DFT results

* Zr$_{3}$O [R$\bar{3}$c], uniaxial [11$\bar{2}$0] strain of +2.25%, laterally clamped: r2SCAN avg. NN distance r$_{NN}$ 2.276 Å, shortest O nearest-neighbour distance 2.263 Å, longest O bond length in the first coordination shell 2.301 Å
* beta-PbO2 [P42/mnm], +1% biaxial strain in the (110) plane, other dimensions held: r2SCAN avg. NN distance r$_{NN}$ 2.184 Å, shortest O nearest-neighbour distance 2.174 Å, longest O bond length in the first coordination shell 2.203 Å
* HgTl$_{2}$PbBr$_{4}$ [C2/m], (100) plane strained biaxially by -1.5%, remaining dimensions unchanged: r2SCAN avg. NN distance r$_{NN}$ 3.113 Å, shortest Hg nearest-neighbour distance 3.452 Å, longest Hg bond length in the first coordination shell 3.790 Å
* Au$_{4}$Ni$_{3}$ [Cm], fixed Rh$_{4}$Ni$_{3}$ cell: PBEsol avg. NN distance r$_{NN}$ 2.488 Å, average distance from the Au site to its 12 nearest neighbors 2.609 Å
* AgLi$_{2}$InF$_{6}$ [R3], fixed NaLi$_{2}$InF$_{6}$ cell: r2SCAN avg. NN distance r$_{NN}$ 1.976 Å, average distance from the Ag site to its 6 nearest neighbors 2.445 Å
* Cu$_{3}$Al$_{2}$GaSe$_{6}$ [C2], fixed Cu$_{3}$Al$_{2}$InSe$_{6}$ cell: HSE06+D3 avg. NN distance r$_{NN}$ 2.469 Å, average distance from the Ga site to its 8 nearest neighbors 2.661 Å
* Al4CO4 [Cmc21], +1% uniaxial strain along [100], other dimensions held: HSE06 avg. NN distance r$_{NN}$ 1.805 Å, shortest C nearest-neighbour distance 1.908 Å, longest C bond length in the first coordination shell 1.962 Å
* chalcopyrite CuBSe$_{2}$, (100) plane strained biaxially by +1%, remaining dimensions unchanged: HSE06 avg. NN distance r$_{NN}$ 2.173 Å, shortest B nearest-neighbour distance 2.089 Å, longest B bond length in the first coordination shell 2.092 Å
* RbCo3O6 [C2/m], +2% biaxial strain in the (010) plane, other dimensions held: PBEsol avg. NN distance r$_{NN}$ 1.976 Å, shortest O nearest-neighbour distance 1.873 Å, longest O bond length in the first coordination shell 1.886 Å
* MnCo$_{4}$Al$_{5}$ [P4/mmm], uniaxial [100] strain of +1.5%, laterally clamped: PBEsol avg. NN distance r$_{NN}$ 2.464 Å, shortest Al nearest-neighbour distance 2.454 Å, longest Al bond length in the first coordination shell 3.154 Å
* CaAlGe [P-6m2], on the lattice of BaAlGe: PBEsol avg. NN distance r$_{NN}$ 2.855 Å, average distance from the Ca site to its 12 nearest neighbors 3.562 Å
* Sc$_{2}$MnAgC [P4/mmm], [001]–[110] shear strain: +0.75%: r2SCAN avg. NN distance r$_{NN}$ 2.296 Å, shortest Mn nearest-neighbour distance 1.950 Å, longest Mn bond length in the first coordination shell 1.950 Å